Crystal & Space group & Case & Theory & Remark & ΔE$_{sub}$ [eV] \\
\hline
YLa$_{5}$O$_{9}$ & Cm & F atom occupying an O lattice site (site 1 of 9), 1/18 substitution & r2SCAN & doubtful: it includes the strain energy of another functional's geometry & 0.6 \\
AuSrSi$_{3}$ & I4mm & Pd atom occupying an Au lattice site, at a (001) biaxial strain of +0.75% (ordered structure's axes), site fraction 1/9 & r2SCAN & - & -0.8 \\
GaIn$_{2}$Sc$_{2}$N$_{5}$ & Cm & C atom occupying a N lattice site (site 4 of 5), 1/15 substitution & PBEsol & - & 3.3 \\
trititanium aluminide & P6$_{3}$/mmc & Si atom occupying an Al lattice site, 1/6 substitution & PBEsol & - & -0.9 \\
cubic barium ruthenate & - & Rb atom occupying a Ba lattice site, 1/7 substitution & MACE-MPA-0 (machine-learned potential) & - & 3.0 \\
ordered Ga$_{0.75}$Al$_{0.25}$N & P3m1 & Se atom occupying a N lattice site (site 1 of 4), 1/16 substitution & PBE & doubtful: it includes the strain energy of another functional's geometry & 3.9 \\
Sn3S2Se4 & P-3m1 & I substituting for Se (site 1 of 2), 1 in 16 & LDA & - & -0.4 \\
SnSi3 & P-4m2 & In substituting for Sn, 1 in 8 & r2SCAN & doubtful: it includes the strain energy of another functional's geometry & 0.5 \\